DFT results

| crystal | space group | functional | result |
|---|---|---|---|
| NpY3Li4Te8 | R-3m, no. 166 | r2SCAN+rVV10 shifted to the HSE06 gap | refractive index extrapolated to infinite wavelength 2.78; high-frequency relative permittivity 7.75; refractive index at a wavelength of 589 nm 3.17; long-wavelength refractive-index anisotropy 0.200; refractive-index anisotropy at 589 nm 0.355; photon energy at which the direct absorption coefficient reaches 1 μm⁻¹ 1.55 eV |
| OsNaBr5 | C2/c, no. 15 | r2SCAN+rVV10 shifted to the HSE06 gap | refractive index extrapolated to infinite wavelength 2.47; high-frequency relative permittivity 6.10; refractive index at a wavelength of 589 nm 2.63; long-wavelength refractive-index anisotropy 0.135; refractive-index anisotropy at 589 nm 0.481; photon energy at which the direct absorption coefficient reaches 1 μm⁻¹ 1.33 eV |
| PdSrP2O7 | Imma, no. 74 | r2SCAN shifted to the HSE06 gap | refractive index extrapolated to infinite wavelength 1.76; high-frequency relative permittivity 3.11; refractive index at a wavelength of 589 nm 1.80; long-wavelength refractive-index anisotropy 0.084; refractive-index anisotropy at 589 nm 0.096; photon energy at which the direct absorption coefficient reaches 1 μm⁻¹ 4.71 eV |
| CH5NTeZn | Pbca, no. 61 | r2SCAN+rVV10 shifted to the HSE06 gap | refractive index extrapolated to infinite wavelength 2.10; high-frequency relative permittivity 4.43; refractive index at a wavelength of 589 nm 2.20; long-wavelength refractive-index anisotropy 0.153; refractive-index anisotropy at 589 nm 0.194; V_d 15 |
| Cs2RbTlF6 | Fm-3m | r2SCAN shifted to the HSE06 gap | refractive index extrapolated to infinite wavelength 1.51; high-frequency relative permittivity 2.27; refractive index at a wavelength of 589 nm 1.52; V_d 62; photon energy at which the direct absorption coefficient reaches 1 μm⁻¹ 6.14 eV; calculated absorption edge offset above E_g 0.39 eV |
| RaSrCaMoO6 | F-43m | r2SCAN shifted to the HSE06 gap | refractive index extrapolated to infinite wavelength 2.13; high-frequency relative permittivity 4.54; refractive index at a wavelength of 589 nm 2.21; V_d 18; photon energy at which the direct absorption coefficient reaches 1 μm⁻¹ 3.84 eV; calculated absorption edge offset above E_g 0.39 eV |
| CoBO3 | R-3c, no. 167 | r2SCAN+U shifted to the HSE06 gap | refractive index extrapolated to infinite wavelength 2.21; high-frequency relative permittivity 4.88; refractive index at a wavelength of 589 nm 2.29; long-wavelength refractive-index anisotropy 0.109; refractive-index anisotropy at 589 nm 0.117; V_d 18 |
| SnMnOCl2 | Cmcm, no. 63 | r2SCAN+U+rVV10 shifted to the HSE06 gap | refractive index extrapolated to infinite wavelength 2.11; high-frequency relative permittivity 4.43; refractive index at a wavelength of 589 nm 2.19; long-wavelength refractive-index anisotropy 0.107; refractive-index anisotropy at 589 nm 0.120; V_d 17 |